Calculated properties

Q: What does HSE03 give for Hf2CSe [P63/mmc] (+2.4% biaxial strain in the (0001) plane)?
A: The theoretical energy gap is 0.00 eV.

Task: estimate the PET-OMat-S (machine-learned potential) result for monoclinic Ni4PdCo [Pm].
Answer: wavenumber of the lowest-lying optical phonon at the Brillouin zone centre (negative if imaginary) 98.57 cm^-1

Task: estimate the SevenNet-l3i5 (machine-learned potential) result for Sc2NO [R-3m].
Answer: C44 103.8 GPa, Poisson's ratio (Voigt–Reuss–Hill average) 0.257, polycrystalline longitudinal elastic wave velocity vl 8.313 km/s, shear sound speed (polycrystalline) 4.755 km/s and θD from the mean sound velocity 700.9 K

Task: estimate the r²SCAN result for tetragonal PtPdSi2 [P4mm].
Answer: cell volume per atom 14.4 Å^3/atom

Q: What does PET-OMat-S (machine-learned potential) give for rhombohedral NiPt2Ge3 [R3m]?
A: The cell volume per atom is 17.5 Å^3/atom.

Task: estimate the PET-OMat-S (machine-learned potential) result for orthorhombic CuPd2Sb [Immm] (remark: doubtful).
Answer: Hill shear modulus 25.27 GPa, E_VRH 71.26 GPa, maximum phonon frequency at Γ (simulation cell) 166.5 cm^-1, Poisson's ratio (Voigt–Reuss–Hill average) 0.410, polycrystalline longitudinal elastic wave velocity vl 4.019 km/s and shear sound speed (polycrystalline) 1.572 km/s

Task: estimate the PBEsol result for orthorhombic CuAlBaS3 [Cmcm].
Answer: formation enthalpy -1.22 eV atom⁻¹

Q: What does HSE12s+SOC give for triclinic C11H12FIN4O3 [P1]?
A: The theoretical energy gap is 3.86 eV.

Q: What does HISS give for monoclinic Ta2Se3 [P21/m] (+1.5% biaxial strain in the (001) plane)?
A: The near-Fermi-level density of states (DOS, window half-width ≈ 0.2 eV) is 0.230 states/eV per atom, the energy difference ΔE with respect to the unstrained lattice is 4.488 meV/atom and the mean in-plane stress σ∥ (positive = tensile) is 2.249 GPa.

Q: What does HSE06 give for monoclinic AlBi2S4Cl [C2/m] (at 1.5 GPa)?
A: The theoretical energy gap is 2.60 eV.

Task: estimate the RPA@r²SCAN result for monoclinic ZrHfSeS5 [Pm].
Answer: formation enthalpy -1.44 eV atom⁻¹

Q: What does HSE06 give for ZnNi5 [Cmmm]?
A: The theoretical energy gap is 0.00 eV.